## tetragonal HfVGe (001) surface in I4/mmm
DFT-r2SCAN results
meta-GGA (r2SCAN) adsorption energy for *F: -2.693 eV

## trigonal Pd8Ge3 in P-3
DFT-r2SCAN results
bulk modulus B: 169 GPa

## tetragonal MnBe3 in P4/mmm
DFT-r2SCAN results
magnetic moment: 0.00 μ_B/atom

## trigonal LuYO2(O2) in P3m1
DFT-HSE06 results
computed direct band gap: 4.97 eV

## rhombohedral Rh3InSnSe2 in R-3m, neutral vacancy on the Se sublattice
r2SCAN+rVV10 results
change in net spin moment caused by a single vacancy: 0.00 μB

## rhombohedral Y3Cu2Al7 (11-26) surface in R-3m
DFT-r2SCAN results
vacuum work function: 3.78 eV

## tetragonal Li2ZnSnTe4 in I-42m, face: (1 1 8)
r2SCAN+rVV10 results
remark: with most of the surface rearranged
area-weighted mean surface energy from the Wulff construction: 0.44 J m⁻²
area fraction of the dominant facet family in the Wulff shape: 37 %
degree of flatness of the equilibrium particle shape: 1.01
elongation of the equilibrium crystal shape: 1
ECS sphericity: 0.96
formation energy of a 5 nm nanoparticle: -0.527 eV/atom

## hexagonal Sc2Fe3Al in P63/mmc
DFT-r2SCAN results
elongation of the equilibrium crystal shape: 1
degree of flatness of the equilibrium particle shape: 1.04
area fraction of the dominant facet family in the Wulff shape: 30 %
area-weighted mean surface energy from the Wulff construction: 1.87 J m⁻²
formation energy of a 5 nm nanoparticle: -0.038 eV/atom
ECS sphericity: 0.98

## monoclinic magnesium metaborate in C2/c
DFT-HSE06 results
computed direct band gap: 9.05 eV

## hexagonal La4MgSi3O13 in P63
DFT-HSE06 results
computed E_g: 6.35 eV

## orthorhombic Pr2MgIr2 (001) surface in Immm
DFT-r2SCAN results
r2SCAN-calculated energy of nondissociative adsorption of CO2: -2.82 eV

## orthorhombic BaGa2Te2Se2 (113) surface in Cccm
r2SCAN+rVV10 results
γ_surf: 0.43 J m⁻²